Simulation summary

Within r²SCAN, SrIn2O4 (space group Pnma) (+0.8% biaxial strain in the (001) plane) is found to have an E_strained − E_unstrained of 1.336 meV per atom and an average in-plane stress (σ_xx + σ_yy)/2 (tensile > 0) of 1.999 GPa. Within PET-MAD-S 1.6 (machine-learned potential), Li2PbGeS3Se (space group Cm) (-2% biaxial strain in the (010) plane) is found to have an E_strained − E_unstrained of 4.189 meV per atom and an average in-plane stress (σ_xx + σ_yy)/2 (tensile > 0) of -1.549 GPa. Within GGA-PBEsol, alpha-quartz SiO2 (space group P3221, No. 154) (ε_[0001] = +0.5%, uniaxial) is found to have an E_strained − E_unstrained of 0.105 meV per atom and a σ (uniaxial, tension positive) of 0.454 GPa. rhombohedral Ge3Si11 (space group R3m, No. 160) (ε_[1-100] = +0.8%, uniaxial) was studied in GGA-PBEsol, where its E_strained − E_unstrained equals 0.623 meV per atom and its σ (uniaxial, tension positive) equals 1.215 GPa.